DFT-r2SCAN gives Ag2HgPbSe2Te2 (space group Fmm2) a formation energy of -0.17 eV/atom.
r²SCAN+rVV10 predicts that BaSrPt (space group I4mm) (on the lattice of BaSrCu) has a calculated band gap of 0.00 eV.
DFT-r2SCAN predicts that CGe3PbSi3 (space group Pmm2, No. 25) has a volume of 20.3 Å³/atom.
PET-OMat-S (machine-learned potential) predicts that CoMo2Pt (space group Pmm2, No. 25) has a formation energy of -0.13 eV/atom.
rVV10 gives PdS4Sn (space group C2/m, No. 12) (remark: doubtful: it relaxed to a cell whose proportions differ from the given one's by over 8%) a volume of 21.3 Å³/atom.
DFT-PBEsol gives Na2ZnSnSe4 (space group I-42m) (remark: doubtful) a mean electronic relative permittivity of 5.883 and a long-wavelength refractive index (mean over directions) of 2.426.
DFT-r2SCAN predicts that La2RhPd (space group Amm2) has a formation energy of -0.83 eV/atom.
DFT-HSE06 predicts that zinc silicon nitride (space group R-3m, No. 166) has a calculated band gap of 3.71 eV.
DFT-r2SCAN gives AlCrCu2O4 (space group C2/m, No. 12) a shear modulus (Hill average) of 72.59 GPa, a Young's modulus (Hill average) of 191.9 GPa, a highest zone-centre vibration of the computed cell of 786.8 cm⁻¹, a largest spin moment on one atom of 2.517 μB, a Poisson's ratio (Hill average) of 0.322 and a longitudinal speed of sound in a polycrystal of 7.139 km/s.
DFT-HSE06 gives Ti5W (space group P4/mmm, No. 123) a density of states within about 0.2 eV of the Fermi level of 1.276 states/eV per atom.
DFT-PBEsol gives AsGePZn (space group Cc, No. 9) a volume of 21.0 Å³/atom.
DFT (LDA) predicts that CaLaRu2Sn2 (space group P4mm) has a volume of 23.2 Å³/atom.
DFT-HSE06 predicts that BaSSe2 (space group P-421m, No. 113) (-2% axial strain in the [100] direction) has a lowest optical phonon at the zone centre (negative if imaginary) of 61.93 cm⁻¹.
DFT-HSE06 gives MgP2Zr (space group R-3m, No. 166) a density of states within about 0.2 eV of the Fermi level of 0.111 states/eV per atom.
PET-MAD-S 1.6 (machine-learned potential) gives NaS2Sc (space group R3m, No. 160) a formation energy of -2.02 eV/atom.
HSE03 predicts that B2HfMo (space group Amm2, No. 38) has a calculated band gap of 0.00 eV.
PET-MAD-S 1.6 (machine-learned potential) gives GaInSb3Tl (space group Cc, No. 9) a shear modulus (Hill average) of 20.63 GPa, a Young's modulus (Hill average) of 53.41 GPa, a Poisson's ratio (Hill average) of 0.295, a longitudinal speed of sound in a polycrystal of 3.379 km/s, a transverse speed of sound in a polycrystal of 1.823 km/s and an elastic Debye temperature of 187.7 K.
DFT-HSE06 predicts that Nb2AlN (space group R-3m) has a lowest optical phonon at the zone centre (negative if imaginary) of 123.2 cm⁻¹.
DFT (LDA) predicts that GeHfO3 (space group P21/m, No. 11) has a hole mass (harmonic mean over directions) of 1.469 m_e.
rVV10 gives NbWSi (space group Pnma) (remark: doubtful: it includes the strain energy of another functional's geometry) a formation energy of -0.33 eV/atom.
rVV10 predicts that InSe (space group C2/m) has a volume of 30.2 Å³/atom.
DFT (LDA) gives AsKS2 (space group P-3m1, No. 164) a lowest optical phonon at the zone centre (negative if imaginary) of 62.01 cm⁻¹.
r²SCAN+D3(BJ) predicts that K2NaO8V (space group I-42m, No. 121) has a highest zone-centre vibration of the computed cell of 956.4 cm⁻¹.
r²SCAN+rVV10 predicts that nickel tungsten oxide (space group P2/c, No. 13) ((001)-plane biaxial strain: +1%) (remark: not the ground state) has a net magnetic moment of 0.33 μB/atom.
r²SCAN-L gives CMgTa2 (space group P63/mmc, No. 194) a volume of 15.6 Å³/atom.
MS0 gives SnTeZr (space group P4/nmm, No. 129) a formation energy of -0.79 eV/atom.
r²SCAN+rVV10 predicts that O3S3Sn4 (space group Cm, No. 8) has a formation energy of -0.99 eV/atom.
DFT-PBEsol gives purple plague (AuAl2) (space group Fm-3m) (remark: without LO-TO splitting) a highest zone-center phonon frequency of 267 cm-1.
EAM (force field) predicts that AlCo5Ta2 (space group C222, No. 21) (+1.2% axial strain in the [100] direction) has a lowest optical phonon at the zone centre (negative if imaginary) of 68.01 cm⁻¹.
DFT-PBEsol gives AlF6Sr (space group Fm-3m, No. 225) a density of states within about 0.2 eV of the Fermi level of 1.635 states/eV per atom, a shear modulus (Hill average) of 16.18 GPa, a Young's modulus (Hill average) of 43.89 GPa, an elastic constant C11 of 123.2 GPa, an elastic constant C12 of 15.04 GPa and an elastic constant C44 of 4.93 GPa.
Stillinger-Weber (force field) predicts that Zn5STe4 (space group R3m) has a shear modulus (Hill average) of 26.78 GPa, a Young's modulus (Hill average) of 71.17 GPa, an elastic constant C11 of 115.6 GPa, an elastic constant C12 of 57.09 GPa, an elastic constant C13 of 45.33 GPa and an elastic constant C33 of 101.3 GPa.
MS0 predicts that Ag3IrSc4 (space group P4/mmm, No. 123) has a formation energy of -0.56 eV/atom.